{"formula": "tetragonal MgAg2GeS4", "sg": "I-4, No. 82", "xc": "r²SCAN", "Ag-projected mean phonon frequency [cm⁻¹]": 66, "Mg-projected mean phonon frequency [cm⁻¹]": 254, "Ge-projected mean phonon frequency [cm⁻¹]": 206, "S-projected mean phonon frequency [cm⁻¹]": 251}
{"formula": "rhombohedral CoLa2Ba2Te2O12", "sg": "R-3, No. 148", "xc": "r2SCAN+U", "Ba-projected mean phonon frequency [cm⁻¹]": 100, "La-projected mean phonon frequency [cm⁻¹]": 131, "Co-projected mean phonon frequency [cm⁻¹]": 201, "Te-projected mean phonon frequency [cm⁻¹]": 259, "O-projected mean phonon frequency [cm⁻¹]": 411}
{"formula": "trigonal Ga2Mn2S5", "sg": "P-3m1, No. 164", "xc": "r2SCAN+rVV10", "Mn-projected mean phonon frequency [cm⁻¹]": 139, "Ga-projected mean phonon frequency [cm⁻¹]": 179, "S-projected mean phonon frequency [cm⁻¹]": 247}
{"formula": "monoclinic AlTeO3F", "sg": "P21/c, No. 14", "xc": "r²SCAN", "Al-projected mean phonon frequency [cm⁻¹]": 420, "Te-projected mean phonon frequency [cm⁻¹]": 193, "O-projected mean phonon frequency [cm⁻¹]": 469, "F-projected mean phonon frequency [cm⁻¹]": 348}
{"formula": "monoclinic BaSb2O4", "sg": "C2/m, No. 12", "xc": "r2SCAN+rVV10", "Ba-projected mean phonon frequency [cm⁻¹]": 103, "Sb-projected mean phonon frequency [cm⁻¹]": 158, "O-projected mean phonon frequency [cm⁻¹]": 387}
{"formula": "monoclinic C4H6CdO2S4", "sg": "C2/c, No. 15", "xc": "r2SCAN+rVV10", "Cd-projected mean phonon frequency [cm⁻¹]": 88, "H-projected mean phonon frequency [cm⁻¹]": 1666, "C-projected mean phonon frequency [cm⁻¹]": 754, "O-projected mean phonon frequency [cm⁻¹]": 563, "S-projected mean phonon frequency [cm⁻¹]": 258}
{"formula": "rhombohedral TaLi6KO6", "sg": "R-3m, No. 166", "xc": "r²SCAN", "K-projected mean phonon frequency [cm⁻¹]": 126, "Li-projected mean phonon frequency [cm⁻¹]": 472, "Ta-projected mean phonon frequency [cm⁻¹]": 170, "O-projected mean phonon frequency [cm⁻¹]": 425}
{"formula": "CaGe2NbO7", "sg": "C2", "xc": "r²SCAN", "Ca-projected mean phonon frequency [cm⁻¹]": 207, "Ge-projected mean phonon frequency [cm⁻¹]": 298, "Nb-projected mean phonon frequency [cm⁻¹]": 233, "O-projected mean phonon frequency [cm⁻¹]": 452}
{"formula": "tetragonal MoGaMnO6", "sg": "P42nm, No. 102", "xc": "r2SCAN+U", "Mn-projected mean phonon frequency [cm⁻¹]": 334, "Ga-projected mean phonon frequency [cm⁻¹]": 225, "Mo-projected mean phonon frequency [cm⁻¹]": 251, "O-projected mean phonon frequency [cm⁻¹]": 474}
{"formula": "orthorhombic lanthanum indate", "sg": "Pnma, No. 62", "xc": "r²SCAN", "La-projected mean phonon frequency [cm⁻¹]": 129, "In-projected mean phonon frequency [cm⁻¹]": 181, "O-projected mean phonon frequency [cm⁻¹]": 369}
{"formula": "tetragonal Al8Mn4Ca", "sg": "I4/mmm, No. 139", "xc": "r²SCAN", "Ca-projected mean phonon frequency [cm⁻¹]": 189, "Mn-projected mean phonon frequency [cm⁻¹]": 204, "Al-projected mean phonon frequency [cm⁻¹]": 249}
{"formula": "ZnSnAs2", "sg": "R3m", "xc": "r2SCAN+rVV10", "average phonon frequency ⟨ω⟩ [cm⁻¹]": 154, "Debye temperature from the mean phonon frequency [K]": 296, "max. phononic bandgap width [cm⁻¹]": 0, "phonon zero-point energy EZP [meV per atom]": 28.7, "cv at 298 K [J g⁻¹ K⁻¹]": 0.283, "experiment": "ZnSnAs2 (chalcopyrite, I-42d): Debye temperature 271 K (calorimetric, 0 K value, low-temperature specific heat)"}
{"formula": "AuAlCr4S8", "sg": "F-43m", "xc": "r²SCAN", "Au-projected mean phonon frequency [cm⁻¹]": 62, "Al-projected mean phonon frequency [cm⁻¹]": 307, "Cr-projected mean phonon frequency [cm⁻¹]": 232, "S-projected mean phonon frequency [cm⁻¹]": 278}
{"formula": "Sr3AgSbO6", "sg": "R-3c", "xc": "r²SCAN", "Ag-projected mean phonon frequency [cm⁻¹]": 90, "Sr-projected mean phonon frequency [cm⁻¹]": 138, "Sb-projected mean phonon frequency [cm⁻¹]": 236, "O-projected mean phonon frequency [cm⁻¹]": 378}
{"formula": "Y2MgSe4", "sg": "Fd-3m", "xc": "r2SCAN+rVV10", "Y-projected mean phonon frequency [cm⁻¹]": 144, "Mg-projected mean phonon frequency [cm⁻¹]": 226, "Se-projected mean phonon frequency [cm⁻¹]": 136}
{"formula": "D022 Pd3V", "xc": "r²SCAN", "V-projected mean phonon frequency [cm⁻¹]": 177, "Pd-projected mean phonon frequency [cm⁻¹]": 146}